DFT results

Compound, Symmetry, Case, Theory, Formation energy [eV per atom]
La₀.₅Y₀.₅OF, "P4/nmm, tetragonal", randomly substituted solid solution, r²SCAN, -4.15